First-principles data

Crystal & Symmetry & Theory & Heat of formation [eV/atom] \\
\hline
vacancy-ordered double perovskite Rb$_2$TeBr$_6$ & Fm$\bar{3}$m & LAK & -1.16 \\